Calculations on La2NiCuSi4 (space group Amm2) ((001) biaxial strain, ε = +1.2%) with r²SCAN yield a density of states within about 0.2 eV of the Fermi level of 0.273 states/eV per atom, an energy relative to the unstrained cell of 2.886 meV/atom and a mean in-plane stress, positive in tension of 2.057 GPa. Calculations on Sr2Cr2O5 (space group Pmmm) with GGA-PBEsol yield a density of states within about 0.2 eV of the Fermi level of 0.619 states/eV per atom and a spin polarisation near the Fermi level of 86.90 %. Calculations on Sc4CoCu3 (space group Pmm2) with GGA-PBEsol yield a density of states within about 0.2 eV of the Fermi level of 0.735 states/eV per atom. With optPBE-vdW, we obtain for Mn2Pd3Ni (space group C2/m) a density of states within about 0.2 eV of the Fermi level of 0.666 states/eV per atom, a spin polarisation near the Fermi level of -35.17 % and a largest spin moment on one atom of 3.827 μB. With r²SCAN, we obtain for gallium monoarsenide (GaAs) (space group P6_3/mmc) a density of states within about 0.2 eV of the Fermi level of 0.386 states/eV per atom and a mean Fermi velocity of 8.346 10⁵ m/s. With HLE17, we obtain for CsTaCl3 (space group P63/mmc) (remark: doubtful: a missing or small moment may come from starting with too little spin, or none) a density of states within about 0.2 eV of the Fermi level of 0.364 states/eV per atom. With LAK, we obtain for La6SnPb2 (space group Amm2) a density of states within about 0.2 eV of the Fermi level of 0.899 states/eV per atom. With GGA-PBEsol, we obtain for IrPtPdSi3 (space group P4mm) a density of states within about 0.2 eV of the Fermi level of 0.582 states/eV per atom. With r²SCAN, we obtain for CrPd2Au6 (space group C2/m) a density of states within about 0.2 eV of the Fermi level of 0.398 states/eV per atom, a spin polarisation near the Fermi level of 25.13 % and a largest spin moment on one atom of 3.767 μB. Calculations on Ag6HgGa (space group P4/mmm) with PBEsol+D3(BJ) yield a density of states within about 0.2 eV of the Fermi level of 0.308 states/eV per atom. Calculations on Zr3SSe2Te3 (space group P3m1) with DFT-LDA yield a density of states within about 0.2 eV of the Fermi level of 0.240 states/eV per atom. Calculations on Ti5Al2C2N (space group R-3m) with GGA-PBEsol yield a density of states within about 0.2 eV of the Fermi level of 0.393 states/eV per atom. Calculations on Ba2InSbP (space group P2_1/m) (at 0.5 GPa) with HSE yield a density of states within about 0.2 eV of the Fermi level of 0.336 states/eV per atom. Calculations on Nb4W2Mo3 (space group P-3m1) with HSE (remark: doubtful) yield a density of states within about 0.2 eV of the Fermi level of 0.417 states/eV per atom. Calculations on TiAl3-type Pd3In (space group I4/mmm) with AM05 yield a density of states within about 0.2 eV of the Fermi level of 0.423 states/eV per atom and a mean Fermi velocity of 6.192 10⁵ m/s. With r²SCAN, we obtain for Hg2SnS2Te (space group I4/mmm) (at 4.5 GPa) a density of states within about 0.2 eV of the Fermi level of 0.270 states/eV per atom. With r²SCAN, we obtain for Sc6In2N (space group Fm-3m) (+3% biaxial strain in the (111) plane) a density of states within about 0.2 eV of the Fermi level of 1.018 states/eV per atom, an energy relative to the unstrained cell of 19.57 meV/atom and a mean in-plane stress, positive in tension of 4.987 GPa. Calculations on Ba2MnSeO6 (space group P4/mmm) (same cell size and shape as Ba2MnTeO6) with GGA-PBEsol yield a density of states within about 0.2 eV of the Fermi level of 0.195 states/eV per atom, a spin polarisation near the Fermi level of 72.56 % and a largest spin moment on one atom of 2.831 μB. Calculations on Mn3Pt (space group Pm-3n) (spins parallel) with DFT-LDA yield a density of states within about 0.2 eV of the Fermi level of 1.462 states/eV per atom, a spin polarisation near the Fermi level of 15.50 % and a largest spin moment on one atom of 0.369 μB. When Mn3Pt (Cu3Au type, Pm-3m) is measured, the ordered moment is 3 μB (for Mn, 77 K, atomically ordered). Calculations on GaAlNSb (space group Pmc2_1) with SCAN yield a density of states within about 0.2 eV of the Fermi level of 0.194 states/eV per atom. With GGA-PBEsol, we obtain for Pd3Cu3Au2 (space group Cmmm) ((001) biaxial strain, ε = -1%) a density of states within about 0.2 eV of the Fermi level of 0.459 states/eV per atom, an energy relative to the unstrained cell of 1.532 meV/atom and a mean in-plane stress, positive in tension of -1.825 GPa. Calculations on FePdPtAu5 (space group Pmm2) with GGA-PBEsol (remark: not the ground state) yield a density of states within about 0.2 eV of the Fermi level of 0.834 states/eV per atom, a spin polarisation near the Fermi level of -57.97 %, a shear modulus (Hill average) of 30.03 GPa, a Young's modulus (Hill average) of 85.55 GPa, a largest spin moment on one atom of 3.198 μB and a Poisson's ratio (Hill average) of 0.424. With HSE, we obtain for Sn2TiSe5Te (space group P3m1) a density of states within about 0.2 eV of the Fermi level of 0.132 states/eV per atom. With HSE12, we obtain for beta-tantalum heminitride (+1.2% strain applied along the [1-100] axis) a density of states within about 0.2 eV of the Fermi level of 0.237 states/eV per atom, an energy relative to the unstrained cell of 2.188 meV/atom and a uniaxial stress, positive in tension of 4.859 GPa.